Computed values

Within PET-MAD-S 1.6+D3(BJ) (machine-learned potential), IrPTe (Pmn21, orthorhombic) is found to have a heat of formation of -0.57 eV/atom.
Y2Pd5Ge2 (P4/mmm) was studied in r2SCAN+SOC, where its heat of formation equals -0.88 eV/atom.
InCrS3 (Cmc21, orthorhombic) was studied in DFT (r2SCAN) (remark: doubtful: it includes the strain energy of another functional's geometry), where its heat of formation equals -0.86 eV/atom.
Au3Te6BrCl2 (P1, triclinic) was studied in rVV10, where its heat of formation equals -0.30 eV/atom.
La6TiNbBi10 (P-31m, trigonal) was studied in DFT (r2SCAN), where its heat of formation equals -0.89 eV/atom.
Within PET-OMAD-S (machine-learned potential), Sc10SnSiSe8 (P4/m, tetragonal) is found to have a heat of formation of -1.53 eV/atom.
Within PET-OMAD-S (machine-learned potential), Ti8V4PdAu3 (Cm) is found to have a heat of formation of -0.30 eV/atom.
Within vdW-DF2, Y4Mn3Re3Ni2Si8 (I-42m, tetragonal) (remark: doubtful: it includes the strain energy of another functional's geometry) is found to have a heat of formation of -0.42 eV/atom.
Ca2HgI4 (R-3m) was studied in DFT (r2SCAN) (remark: doubtful: it includes the strain energy of another functional's geometry), where its heat of formation equals -1.69 eV/atom.
Within DFT (r2SCAN), Sr2TaNO3 (Cmcm, orthorhombic) is found to have a heat of formation of -2.83 eV/atom.
Within hybrid DFT (HSE06), ZrSnO4 (Pmma, orthorhombic) is found to have a heat of formation of -2.61 eV/atom.
Within hybrid DFT (HSE06), HfCu2Si2 (I4/mmm, tetragonal) (remark: doubtful: it includes the strain energy of another functional's geometry) is found to have a heat of formation of -0.39 eV/atom.